First-principles data

Formula	Space group	Case	Theory	Remark	Result
RuBrCl2	Ama2	99Ru Mössbauer spectrum	r2SCAN+rVV10	-	isomeric shift of ruthenium referred to Ru metal -0.65 mm/s; nuclear quadrupole coupling constant of ruthenium 0.77 mm/s; electric field gradient Vzz at Ru 9.94 ×10²¹ V/m²; EFG asymmetry parameter η at the Ru site 0.03
Ti2Ta3W2	C2/m	-	r2SCAN meta-GGA	-	Fermi-level DOS including spin-orbit effects 1.15 per eV per atom; binding energy per atom relative to free atoms (SOC included) 6.71 eV/atom
orthorhombic CdHg₃S₄	No. 31	-	r2SCAN+rVV10	-	bulk modulus 62 GPa
double perovskite HoSr₂SbO₆	-	-	r2SCAN shifted to the HSE06 gap	4f levels left out	photon energy at which the direct absorption coefficient reaches 1 μm⁻¹ 6.10 eV; computed offset of the absorption onset above the band gap 0.39 eV; photon energy at which the direct absorption coefficient reaches 10 μm⁻¹ 6.50 eV; α_dir(589 nm) 0.00 per μm; ideal solar cell efficiency for a 0.5 μm thick absorber with direct absorption only 0.0 %